Calculated properties

At the ωB97M-V//r2SCAN+rVV10 level, the ligand transfer F* + HCl → Cl* + HF, which hands Cl to a top Al atom (originally bonded to 2 O and 2 F) on fluorinated α-Al2O3(0001), with 10.2 F per nm² (1.37 nm² cell) (remark: r2SCAN+rVV10 missed its lab check on barriers; a more strongly bound state lies off this path; no saddle was found; the starting site has a lower form) shows an overall barrier (largest rise from any state to a later one, desorption included) of 0.54 eV.